Computed values

Crystal; Symmetry; Case; Method; Remark; Energy of formation [eV]
EuRh2P2; I4/mmm; neutral P vacancy, P-rich; r²SCAN; -; 2.08
AgVP2S6; P2/c, #13; neutral S vacancy (Vac(S)), Wyckoff position 4g (0.28, 0.1, 0.99), S-rich limit; r2SCAN+rVV10; -; 0.80
BaZnOS; Cmcm; neutral Ba vacancy, Ba-rich; r²SCAN; -; 7.18
Cu2ZnIn2S5; Cm, #8; neutral Cu vacancy (V(Cu)), 2a position, fractional coordinates 0.2, 0, 0.2, copper-rich environment; r²SCAN; -; 0.32
SrCo2Ge2; I4/mmm, #139; neutral Co vacancy (V(Co)), Co-rich; r²SCAN; -; 0.74
AgAlO2; P6_3/mmc, #194; neutral Al vacancy (V(Al)), Al-rich; r²SCAN; -; 11.77
S-MgCuAl2; -; neutral Cu vacancy (V(Cu)), Cu-rich; r²SCAN; -; 1.29
LaNi2AsN; Cmcm, #63; neutral Ni vacancy (V(Ni)), Ni-rich; r²SCAN; -; 0.90
Heusler Ni2ZnGe; -; neutral Zn vacancy (V(Zn)), Zn-rich; r²SCAN; ends as Ni on Zn's site beside a vacancy of Ni; 0.11
Y2Mo3Si4; P2_1/c, #14; neutral Si vacancy (V(Si)), Wyckoff 4e, x = 0.41, y = 0.55, z = 0.63, silicon-rich growth conditions; r²SCAN; -; 2.96
Y5Ge3C; P6_3/mcm, #193; neutral C vacancy (V(C)), C-rich; r²SCAN; Another defect let the crystal relax to a form that is 5 meV per atom lower, so the crystal may be unstable, though in a metal so small a gain may come from the sampling of k-points; -0.91
LaCrGe3; P6_3/mmc, #194; neutral Ge vacancy (V(Ge)), Ge-rich; r²SCAN; -; 0.66
CoPdP; P4/nmm, #129; neutral Co vacancy (V(Co)), Co-rich; r²SCAN; -; 1.14
Y2NiPt3Si4; P-4m2, #115; neutral Ni vacancy (V(Ni)), Ni-rich; r²SCAN; -; 1.08
GdO2; C2/m, #12; neutral Gd vacancy (V(Gd)), Gd-rich; r²SCAN; -; 13.38
langasite-type Ba3Ga3NbSi2O14; -; neutral O vacancy (V(O)), Wyckoff position 6g (0.11, 0.89, 0.77), O-rich limit; r²SCAN; -; 4.78
Tb2Pd2Pb; P4/mbm, #127; neutral Pd vacancy (V(Pd)), Pd-rich; r²SCAN; -; 1.58
BaY2Zn3; P4/mmm, #123; neutral Ba vacancy (V(Ba)), Ba-rich; r²SCAN; -; 1.34
Ba2NdCu3O6; P4/mmm, #123; neutral Ba vacancy (V(Ba)), Ba-rich; r²SCAN; -; 6.83
NiPt8; I4/mmm, #139; neutral Pt vacancy (V(Pt)), 8h site at (0.34, 0.34, 0), Pt-rich conditions; r²SCAN; -; 0.77
La4As3; I-43d, #220; neutral La vacancy (V(La)), La-rich; r2SCAN+rVV10; -; 2.01
Ti9Se2; Pbam, #55; neutral Ti vacancy (V(Ti)), Wyckoff position 4g (0.22, 0.21, 0), Ti-rich limit; r²SCAN; -; 1.64
Y3Pd5; Cmcm; neutral Y vacancy, site 4c at 0 0.12 0.25, Y-rich; r²SCAN; -; 3.02
HgBeTe2; I-42d, #122; neutral Te vacancy (V(Te)), Te-rich; r2SCAN+rVV10; ends as Hg on Te's site beside a vacancy of Hg; 2.10